First-principles data

* RbNa2Bi (Pmmn, No. 59): HSE calculated largest gap near EF 0.248 eV, calculated energy gap between occupied and unoccupied states 0.248 eV
* YMn3Al3GaO12 (R-3): GGA-PBEsol (remark: not the ground state) calculated energy band gap 1.9 eV
* La3Pd2CuIn3(10-10) surface (P-62m, No. 189), slab thickness = 13.2 Å: GGA-PBEsol surface energy γ 1.2 J m-2
* SrTeO4 (P2/c), (010) surface, 12.1 Å film: r²SCAN surface energy γ 0.5 J m-2